Computed values

tetragonal HfTe (No. 129), sheet, 3L by MS0 → vacuum work function 3.5 eV
Ti2VSn (P4/mmm), (110) surface, 4.7 Å film by PBEsol+SOC → vacuum work function 4.6 eV
tetragonal IrPtSn4(101) surface (No. 123), 3.7 Å thick film by SCAN+rVV10 → vacuum work function 4.3 eV
ScIrAl2, (001) film, about 14 Å thick (on the ordered crystal's own axes), with Tl for the outermost Al by HLE17 → vacuum work function 4.4 eV
Ti7Sn4 (R-3m), (10-11) surface, 9.5 Å film by DFT-r2SCAN → vacuum work function 3.8 eV
monoclinic La6PSb5(010) surface (No. 12), 13.5 Å thick film by DFT-HSE06 → vacuum work function 3.8 eV
tetragonal Ta3W2Ru(110) surface (No. 123), 4.5 Å thick film by DFT-r2SCAN → vacuum work function 4.5 eV
NbNiAs, (100) film, thickness ≈ 9 Å, Ge substituted for the outermost As by DFT-PBEsol → vacuum work function 4.8 eV
orthorhombic HfNb2P(010) surface (No. 63), 4.9 Å thick film by DFT-PBEsol → vacuum work function 3.8 eV
monoclinic Mo2Rh2Pt5(100) surface (No. 12), 16.5 Å thick film by DFT-HSE06 → vacuum work function 5.0 eV
hexagonal ScPd6Sn2(10-10) surface (No. 189), 12.9 Å thick film by DFT-HSE06 → vacuum work function 4.6 eV
Ir3Rh, (0001) film, thickness ≈ 11 Å, Co substituted for the outermost Ir by DFT-r2SCAN (remark: doubtful) → vacuum work function 4.9 eV